[RPBE//rev-vdW-DF2] reaction Ta(HN(CH3)2)(N(CH3)2)4N* → Ta(N(CH3)2)4N* + HN(CH3)2* on N-terminated ε-TaN(10-11): intrinsic activation energy of the surface step, from the adsorbed reactant = 0.33 eV
[r2SCAN+rVV10//rev-vdW-DF2] the reaction CH3CH* → CH2CH* + H* on Al-terminated γ-TiAl(110) (remark: the same calculation in rev-vdW-DF2 missed its lab check; the slab's lower magnetic state isn't used): intrinsic activation energy of the surface step, from the adsorbed reactant = 1.16 eV